Calculated properties

formula & case & theory & remark & result \\
\hline
Mo(110), with half a layer of O in threefold hollows (2×1) & surface Mo atom (bonded to O and 10 Mo, and to O of the adsorbate; 1.1 Å below the adsorbate-free surface's top heavy atom; one of 2 alike) beside reacted SiMe3(OMe) (split into C3H9Si (on O) and CH3O (on Mo)), coverage 0.89 per nm² & r2SCAN ΔSCF on r2SCAN+rVV10 geometries & its lab check passed, but had no case like this; other products may be lower & BE(Mo 3d5/2) relative to the Fermi edge with single-line experimental calibration 228.16 eV; Mo 3d5/2 chemical shift referenced to the substrate's own Mo 3d5/2 line 0.26 eV; ΔBE_initial(Mo 3d5/2) vs. substrate peak 0.39 eV; screening component of the substrate-referenced molybdenum 3d5/2 binding-energy shift -0.13 eV \\
bare (110) face of NiAl & Mo atom (bonded to 2 O and 2 Cl, and to Ni of the surface) of intact adsorbed MoO2Cl2, adsorbate coverage of 1.08 per nm² & PBEsol ΔSCF on r2SCAN+rVV10 geometries & its lab check passed, but had no case like this; its calibration, in a metal, may not carry over; less sure for a transition metal in a compound & BE(Mo 3d5/2) relative to the Fermi edge with single-line experimental calibration 229.09 eV \\
monoclinic HfO2(010) between Mo(110) electrodes & Mo atom (bonded to 2 O at 2.18 to 2.24 Å and 8 Mo at 2.64 to 3.22 Å; in the electrode's outer plane) in a stack & r2SCAN ΔSCF & atoms' shifts narrowly missed their lab check; one small model of the interface & Mo 3d5/2 XPS peak position in binding energy (EF = 0, calibrated to one measured peak) 228.26 eV; Mo 3d core-level shift relative to the mean binding energy inside the electrode 0.13 eV \\
Ru(0001)-(2×2) with 0.25 ML of O in hcp sites & Mo atom (bonded to 4 N, and to O and Ru of the surface) of intact adsorbed Mo(NMe2)4, adsorbate coverage of 0.99 per nm² & r2SCAN ΔSCF on r2SCAN+rVV10 geometries & its lab check passed, but had no case like this; partly dissociated, with a bond stretched by over 18%; its calibration, in a metal, may not carry over; less sure for a transition metal in a compound & BE(Mo 3d5/2) relative to the Fermi edge with single-line experimental calibration 229.00 eV \\
gaseous tetrachlorooxomolybdenum (MoOCl4) & Mo atom (bonded to O and 4 Cl), isolated-molecule calculation & HSE06 ΔSCF on r2SCAN+rVV10 geometries & its lab check passed, but lacked some of these elements; its calibration, in a metal, may not carry over; functionals disagree widely; less sure for a transition metal in a compound & Mo 3d5/2 binding energy (referenced to the vacuum level, calibrated to one measured line) 240.79 eV \\
gaseous bis(benzene)molybdenum (Mo(C6H6)2) & Mo atom (bonded to 12 C), isolated-molecule calculation & HSE06 ΔSCF on r2SCAN+rVV10 geometries & its lab check passed, but lacked some of these elements; its calibration, in a metal, may not carry over; less sure for a transition metal in a compound & Mo 3d5/2 binding energy (referenced to the vacuum level, calibrated to one measured line) 232.52 eV \\
TiN(111) with a mixed O/OH termination (O:OH = 2:1) filling all sites of the next N layer & Mo atom (bonded to O and 4 Cl) of intact adsorbed MoOCl4, adsorbate coverage of 1.08 per nm² & r2SCAN ΔSCF on r2SCAN+rVV10 geometries & its lab check passed, but had no case like this; an idealized termination; its calibration, in a metal, may not carry over; a bond of the surface opens; about the mean of a spin-split line; less sure for a transition metal in a compound & BE(Mo 3d5/2) relative to the Fermi edge with single-line experimental calibration 228.92 eV \\
bare wurtzite ZnO(10-10) & Mo atom (in MoO2; bonded to 2 O, and to 3 O of the surface) of the adsorbed product of the step MoO2Cl* → MoO2* + Cl* (earlier: MoO2Cl2 dissociates at its bond to Cl), coverage 0.75 per nm² & PBEsol ΔSCF on r2SCAN+rVV10 geometries & its lab check passed, but had no case like this; its calibration, in a metal, may not carry over; the product may have lower forms; less sure, as electrons probably drifted into a level that the hole pulls down; functionals disagree widely; less sure for a transition metal in a compound & Mo 3d5/2 BE (vs. E_vac of the adsorbate-free surface, one-point calibration to experiment) 236.41 eV \\
bare Ir(111) & Mo atom (bonded to 6 C, and to 2 Ir of the surface) of intact adsorbed Mo(CO)6, coverage 0.98 per nm² & RPBE ΔSCF on r2SCAN+rVV10 geometries & its lab check passed, but had no case like this; its calibration, in a metal, may not carry over; at best metastable, as a reacted form is lower; less sure for a transition metal in a compound & BE(Mo 3d5/2) relative to the Fermi edge with single-line experimental calibration 227.70 eV \\
β-Si3N4(0001) with 6.0 NH2 and 6.0 NH per nm² & Mo atom (in C10H24MoN3; bonded to 3 N, and to N of the surface) of the adsorbed product of the step N-H* + Mo(NtBu)2(NMe2)2 → N-Mo(NtBu)2(NMe2)* + HNMe2, coverage 0.67 per nm² & PBEsol ΔSCF on r2SCAN+rVV10 geometries & its lab check passed, but had no case like this; its calibration, in a metal, may not carry over; the product may have lower forms; less sure for a transition metal in a compound & Mo 3d5/2 BE (vs. E_vac of the adsorbate-free surface, one-point calibration to experiment) 234.07 eV \\
pristine CoSi2(111) terminated by a complete Si–Co–Si triple layer & Mo atom (in Cl3Mo; bonded to 3 Cl, and to 4 Si and 3 Co of the surface) of reacted MoCl5 (split into Cl3Mo (on Co and Si), Cl (on Co and Si) and Cl (on Si)), adsorbate coverage of 0.91 per nm² & RPBE ΔSCF on r2SCAN+rVV10 geometries & its lab check passed, but had no case like this; its calibration, in a metal, may not carry over; other products may be lower; less sure for a transition metal in a compound & BE(Mo 3d5/2) relative to the Fermi edge with single-line experimental calibration 227.50 eV \\
unpassivated germanium (100) in the p(2×2) tilted-dimer structure & Mo atom (in ClMoO2; bonded to 2 O and Cl, and to 2 Ge of the surface) of the adsorbed product of the step MoO2Cl2 → MoO2Cl* + Cl*, adsorbate coverage of 0.78 per nm² & HSE06 ΔSCF on r2SCAN+rVV10 geometries & its lab check passed, but had no case like this; its calibration, in a metal, may not carry over; the product may have lower forms; less sure, as electrons probably drifted into a level that the hole pulls down; less sure for a transition metal in a compound & Mo 3d5/2 BE (vs. E_vac of the adsorbate-free surface, one-point calibration to experiment) 235.48 eV \\